DFT results

A C atom (in C7H9O2Si; bonded to 3 H and O) of the adsorbed product of the step O-SiPh(OMe)2* + H2O → O-SiPh(OH)(OMe)* + MeOH (earlier: SiPh(OMe)3 binds at O-H and loses OMe as MeOH) on (101) surface of α-cristobalite SiO$_{2}$ with a single-silanol density of 4.9 nm⁻² (coverage 0.61 per nm²) was studied in PBEsol ΔSCF on r2SCAN+rVV10 geometries (remark: not checked against measurements; the product may have lower forms), where its core-level C 1s binding-energy shift (relative to C bonded to 3 H and O in gaseous SiPh(OMe)3) equals -0.23 eV.